Computed values

| crystal | space group | case | theory | remark | result |
|---|---|---|---|---|---|
| Ga3AlPAs3 | Pmm2 | cell parameters taken from Ga3AlPSb3 | r²SCAN | - | average nearest-neighbor distance 2.576 Å; mean distance between the arsenic site and the 4 closest atoms 2.599 Å |
| MnLi4Au | Cmmm | - | SevenNet-l3i5 (machine-learned potential) | not the ground state | mean atomic volume 15.4 A^3/atom |
| CsK5P2 (cesium potassium phosphide) | P3m1 | - | HSE06 | - | calculated minimum direct band gap 0.899 eV |
| SrPbLa2CoTe2O12 | R3 | cell parameters taken from BaSrLa2CoTe2O12 | r²SCAN | - | net magnetic moment μ 0.16 μB/atom |
| Mg2MnN3 (magnesium manganese nitride) | P-1 | ε_[001] = -2%, uniaxial | PBEsol | doubtful: the gap is so narrow that the bands may be crossed or inverted | calculated minimum direct band gap 0.221 eV |
| Sr2NCl | R-3m | cell parameters taken from Ca2NCl | PBEsol | - | electron effective mass 0.41 m_e |
| intermetallic MnAg5 | Cmmm | - | LDA | - | net magnetic moment μ 0.70 μB/atom |
| Ge3Sn2SeTe4 | Imm2 | - | r²SCAN | - | heat of formation -0.12 eV/atom |